Simulation summary

r2SCAN+rVV10 run on BeSnBi2 (P4/nmm) finished: ρ_calc = 8.45 g/cm3, signed distance to the hull of all other phases (positive above) = 283 meV/atom, cohesive energy per atom = 2.83 eV atom⁻¹, DOS at the Fermi level = 0.42 per eV per atom
r2SCAN run on Cu2RuO6 (Pbcn) finished: ρ_calc = 6.14 g/cm3, signed distance to the hull of all other phases (positive above) = 90 meV/atom, cohesive energy per atom = 4.13 eV atom⁻¹, DOS at the Fermi level = 0.35 per eV per atom
r2SCAN+rVV10 run on Hf2S5 (P42/nmc) finished: ρ_calc = 7.21 g/cm3, signed distance to the hull of all other phases (positive above) = 291 meV/atom, cohesive energy per atom = 5.39 eV atom⁻¹, DOS at the Fermi level = 0.11 per eV per atom
r2SCAN run on Ni6Ir (I4/mmm) finished: ρ_calc = 11.50 g/cm3, signed distance to the hull of all other phases (positive above) = 53 meV/atom, cohesive energy per atom = 4.96 eV atom⁻¹, DOS at the Fermi level = 1.26 per eV per atom
r2SCAN+rVV10 run on Ni2SbP (P-6m2) finished: ρ_calc = 7.66 g/cm3, signed distance to the hull of all other phases (positive above) = 142 meV/atom, cohesive energy per atom = 4.30 eV atom⁻¹, DOS at the Fermi level = 0.37 per eV per atom
r2SCAN run on Gd2Mg2O5 (Cmcm) finished: ρ_calc = 6.59 g/cm3, signed distance to the hull of all other phases (positive above) = 166 meV/atom, cohesive energy per atom = 6.08 eV atom⁻¹
r2SCAN+U run on NiTeO4 (I41md) finished: ρ_calc = 6.33 g/cm3, signed distance to the hull of all other phases (positive above) = 35 meV/atom
r2SCAN+rVV10 run on AlNO4 (Cm) finished: ρ_calc = 2.55 g/cm3, signed distance to the hull of all other phases (positive above) = 67 meV/atom, cohesive energy per atom = 4.78 eV atom⁻¹, DOS at the Fermi level = 0.25 per eV per atom
r2SCAN+U run on MnTiO4 (I41md) finished: ρ_calc = 4.68 g/cm3, signed distance to the hull of all other phases (positive above) = 21 meV/atom
r2SCAN+U run on AlWO4 (P21/m) finished: ρ_calc = 6.57 g/cm3 [experiment: AlWO4 (C2/m): density = 7.69 g/cm³ (single crystal)]
r2SCAN run on Mg2CrAu (Fm-3m) finished: ρ_calc = 7.04 g/cm3, signed distance to the hull of all other phases (positive above) = 178 meV/atom, cohesive energy per atom = 2.79 eV atom⁻¹, DOS at the Fermi level = 0.31 per eV per atom
r2SCAN+rVV10 run on Sb2SiS6 (Fdd2) finished: ρ_calc = 3.22 g/cm3, signed distance to the hull of all other phases (positive above) = 15 meV/atom, cohesive energy per atom = 3.62 eV atom⁻¹